{"compound": "A15 trimolybdenum silicide", "system": "(211) facet, Mo-terminated, with MoSi beneath", "method": "r²SCAN", "scalar surface stress ½ Tr f (positive if tensile) [N/m]": 3.4}
{"compound": "In2Te", "space_group": "P-3m1", "system": "(10-10) surface, ending in In over Te", "method": "r2SCAN+rVV10", "scalar surface stress ½ Tr f (positive if tensile) [N/m]": 0.3}
{"compound": "Mn3SbTe3", "space_group": "P63/m", "system": "(0001) surface, ending in Mn3SbTe3 over Mn3SbTe3", "method": "r2SCAN+rVV10", "scalar surface stress ½ Tr f (positive if tensile) [N/m]": 0.2}
{"compound": "LaIr2Si", "space_group": "Cmcm, No. 63", "system": "(100) facet, LaIr2Si-terminated, with LaIr2Si beneath", "method": "r²SCAN", "scalar surface stress ½ Tr f (positive if tensile) [N/m]": 2.3}
{"compound": "Pd7Se2", "space_group": "P2_1/c, No. 14", "system": "(10-4) facet, Se-terminated, with 2 Pd beneath", "method": "r²SCAN", "scalar surface stress ½ Tr f (positive if tensile) [N/m]": 2.4}
{"compound": "lead hexafluorozirconate", "space_group": "Cmme, No. 67", "system": "(001) facet, Pb-terminated, with 4 F beneath", "method": "r²SCAN", "scalar surface stress ½ Tr f (positive if tensile) [N/m]": 0.7}
{"compound": "Y5Bi4Se", "space_group": "I4/m", "system": "(100) surface, ending in half a plane of YSe over YBi", "method": "r2SCAN+rVV10", "scalar surface stress ½ Tr f (positive if tensile) [N/m]": 0.6}
{"compound": "PtSbSe", "space_group": "P213", "system": "(110) surface, ending in Se over Pt2SbSe", "method": "r²SCAN", "scalar surface stress ½ Tr f (positive if tensile) [N/m]": 2.0}
{"compound": "Sr2Pd3P3", "space_group": "Immm", "system": "(010) surface, ending in Sr2Pd3P3 over Sr2Pd3P3", "method": "r²SCAN", "scalar surface stress ½ Tr f (positive if tensile) [N/m]": 1.1}
{"compound": "Cu3MnS4", "space_group": "I-42m", "system": "(001) surface, ending in half a plane of Cu over 2 S", "method": "r²SCAN", "scalar surface stress ½ Tr f (positive if tensile) [N/m]": -0.5}
{"compound": "SrRhIrGa2", "space_group": "I-4m2", "system": "(001) surface, ending in half a plane of Sr over Ga", "method": "r²SCAN", "scalar surface stress ½ Tr f (positive if tensile) [N/m]": 0.7}
{"compound": "La3SnO2", "space_group": "I4/mmm", "system": "(110) surface, ending in half a plane of La over LaSnO2", "method": "r²SCAN", "scalar surface stress ½ Tr f (positive if tensile) [N/m]": -0.2}
{"compound": "Zn3BeSe4", "space_group": "I-42m, No. 121", "system": "(001) facet, terminated by half a plane of Zn, with 2 Se beneath", "method": "r²SCAN", "scalar surface stress ½ Tr f (positive if tensile) [N/m]": -0.2}
{"compound": "Fe3Ge4", "space_group": "C2/m, No. 12", "system": "(20-1) facet, Ge-terminated, with Ge and Fe beneath", "method": "r²SCAN", "scalar surface stress ½ Tr f (positive if tensile) [N/m]": 2.0}
{"compound": "Mn2RuSn", "space_group": "I-4m2", "system": "(001) surface, ending in half a plane of MnSn over MnRu", "method": "r²SCAN", "scalar surface stress ½ Tr f (positive if tensile) [N/m]": 1.8}
{"compound": "MgNi2Sn", "space_group": "Fm-3m, No. 225", "system": "(111) facet, terminated by half a plane of Mg, with Ni beneath", "method": "r²SCAN", "scalar surface stress ½ Tr f (positive if tensile) [N/m]": 1.3}